Simulation summary

tetragonal (P42/nmc) ZrO2 with Ti on 6.25% of the cation sites, clamped to the polar phase's (001) plane at -2% biaxial strain, in its own lowest orientation, one quasi-random Zr30Ti2O64 cell | r2SCAN+rVV10 | average QTAIM atomic charge of Ti 2.33 e | average QTAIM atomic charge of Zr 2.69 e | average QTAIM atomic charge of O -1.34 e
polar orthorhombic (Pca21) Hf0.5Zr0.5O2 with Ti on 6.25% of the cation sites, (111) film at -2% biaxial strain, one quasi-random Hf15Zr15Ti2O64 cell | r2SCAN+rVV10 | average QTAIM atomic charge of Ti 2.36 e | average QTAIM atomic charge of Hf 2.72 e | average QTAIM atomic charge of Zr 2.69 e | average QTAIM atomic charge of O -1.34 e